crystal, symmetry, system, method, remark, ΔHf [eV atom⁻¹], experimental value
Al2 N4 Sc1 Y1, R-3m, -, PET-OMat-S (machine-learned potential), -, -1.40, -
Ba3 Hf1 S9 Sn2, Cmmm, -, PET-OMat-S (machine-learned potential), -, -1.23, -
Se1 Te1 W1, P-6m2, -, PBE+D3(BJ), -, -0.28, -
Mg5Cu2O7, C2/m, -, optB86b-vdW, doubtful: it includes the strain energy of another functional's geometry, -2.29, -
SnGeBi4Te8, -, sheet, DFT (PBE), -, -0.21, -
O6 Pb1 Sc2 Sn1, P4/mmm, -, DFT (PBE), -, -1.92, -
As1 Cd3 P1, Cmme, -, PET-MAD-S 1.6 (machine-learned potential), -, 0.03, -
Hf1 Mo1 Te4, P-6m2, -, DFT (PBE), doubtful: it includes the strain energy of another functional's geometry, -0.43, -
paraelectric LiNbO3, -, -, SevenNet-l3i5 (machine-learned potential), -, -2.45, LiNbO3 (R3c): formation enthalpy -1338 kJ/mol
Ta1 W1, Cmmm, -, DFT (PBE), -, -0.05, -
Sr2TaSnO6, P4/mmm, -, DFT (PBE), -, -2.48, -
Cd2 S3 Se1 Zn2, P3m1, -, r2SCAN meta-GGA, doubtful: it includes the strain energy of another functional's geometry, -0.86, -
B4 N3 P1, P3m1, -, DFT (PBEsol), doubtful: it includes the strain energy of another functional's geometry, -0.76, -
orthorhombic tridymite (SiO2), C2221, -, PBE+D3(BJ), -, -2.74, "SiO2 (α-quartz, P3121): formation enthalpy -910.4 kJ/mol (single crystal, 298 K)"
Ba1 Sb2, P6/mmm, -, PET-MAD-S 1.6 (machine-learned potential), -, -0.82, -
sillimanite (Al2SiO5), Pnma, -, DFT (PBEsol), -, -3.01, "formation enthalpy -2584 kJ/mol, or -3.3482 eV/atom (sillimanite, 298 K, optimised to fit calorimetry and reversal experiments, calorimetry plus phase equilibria)"
Ta1 Ti1, I41/amd, -, MACE-MPA-0 (machine-learned potential), -, 0.07, -
Ni5Ga4Ge, Cmcm, -, DFT (PBE), -, -0.37, -
AuSi4, Ccce, -, r²SCAN+SOC, doubtful: it includes the strain energy of another functional's geometry, 0.38, -
O6 Pb1 Sr2 Ti1, I4/m, -, DFT (PBE), -, -2.38, -
As1 Mg1 P1 Sn1, R3m, -, revTPSS, doubtful: it includes the strain energy of another functional's geometry, -0.23, -
Cd1 Pt1 Se2, P-3m1, -, MACE-MPA-0 (machine-learned potential), doubtful: it relaxed to a cell whose proportions differ from the given one's by over 8%, -0.19, -
Bi2 Cs1, Fd-3m, -, PET-OMAD-S (machine-learned potential), -, -0.35, -
Al2 Se1 Te1, R3m, -, PBE+D4, -, -0.44, -